Computed values

the R-3c AlF3(01-12)/Pnma Ca2Ge(001) interface was studied in r2SCAN+rVV10, where its work of separation W_sep equals 0.81 J/m², its shortest interatomic distance across the interface equals 2.23 Å and its interfacial dipole equals 2.76 eV.

the Cmce Ba5Sb4(100)/Fm-3m CaS(100) interface was studied in r2SCAN+rVV10, where its work of separation W_sep equals 0.50 J/m², its shortest interatomic distance across the interface equals 3.03 Å and its interfacial dipole equals 1.09 eV.

Within r2SCAN+rVV10, Fm-3m LaMg3(100) on Fm-3m ScS(100) is found to have a work of separation W_sep of 1.33 J/m², a shortest interatomic distance across the interface of 2.71 Å and a CPD of 0.41 eV.

the I4/mmm Ca2ZnN2(001)/I-42d MgGeP2(001) interface was studied in r2SCAN+rVV10, where its work of separation W_sep equals 1.28 J/m², its shortest interatomic distance across the interface equals 1.71 Å and its interfacial dipole equals -2.98 eV.

Within r2SCAN+rVV10, the P-3m1 Ni2In3(01-11)/I4/mmm La2BiO2(103) interface is found to have a work of separation W_sep of 1.04 J/m², a shortest interatomic distance across the interface of 1.98 Å and a CPD of 0.73 eV.

the P-3m1 Sb2Te(0001)/Pm-3m SrTiO3(110) interface was studied in r2SCAN+rVV10 (remark: this method failed a lab check: work of separation), where its work of separation W_sep equals 0.35 J/m².

the Immm V3B4(001)/Pm-3m ScPt(110) interface was studied in r2SCAN+rVV10, where its work of separation W_sep equals 3.39 J/m², its shortest interatomic distance across the interface equals 2.44 Å and its CPD equals 0.35 eV.

the Fm-3m YSb(100)/C2/c SrGeO3(10-1) interface was studied in r2SCAN+rVV10 (remark: this method failed a lab check: work of separation), where its work of separation W_sep equals 0.89 J/m².

the P63/mmc Ho(10-11)/F-43m BAs(110) interface was studied in r2SCAN+rVV10 (remark: this method failed a lab check: work of separation), where its work of separation W_sep equals 2.97 J/m².

the Fm-3m Co(111)/Fm-3m ThP(100) interface was studied in r2SCAN+rVV10, where its work of separation W_sep equals 2.68 J/m², its shortest interatomic distance across the interface equals 2.39 Å and its CPD equals 2.35 eV.

the F-43m BeTe(110)/I-42d CuAlSe2(110) interface, fit 3 was studied in r2SCAN+rVV10, where its ideal work of separation equals 0.17 J/m², its shortest interatomic distance across the interface equals 3.56 Å and its interfacial dipole equals -0.04 eV.

Within r2SCAN+rVV10, the F-43m SiGe(110)/Pnma PrScO3(100) interface is found to have a work of separation W_sep of 1.96 J/m², a shortest interatomic distance across the interface of 1.71 Å and an interfacial dipole of 2.05 eV.

Within r2SCAN+rVV10, the F-43m AlSb(110)/P-3m1 CaMg2Sb2(10-11) interface is found to have a work of separation W_sep of 0.39 J/m², a shortest interatomic distance across the interface of 2.78 Å and an interfacial dipole of 1.04 eV.

Within r2SCAN+rVV10, the Pm-3m FeNi3(100)/P42/nmc Zn3P2(001) interface (remark: this method failed a lab check: work of separation) is found to have a work of separation W_sep of 3.10 J/m².

BaWO4(001) with a Rh(001) overlayer was studied in r2SCAN+rVV10 (remark: this method failed a lab check: a work of adhesion's change between two substrates), where its work of separation W_sep equals 1.02 J/m², its work of adhesion (capped at twice the metal surface energy) equals 1.02 J/m² and its Young–Dupré contact angle equals 132 degrees.

Within r2SCAN+rVV10, the Fm-3m ZrN(100)/F-43m BeSe(100) interface (remark: this method failed a lab check: work of separation) is found to have a work of separation W_sep of 1.46 J/m².